Simulation summary

compound	case	method	QTAIM charge of the Ar atom with the defect in the 0 charge state [e]
periclase (magnesia)	argon interstitial	r2SCAN	-0.18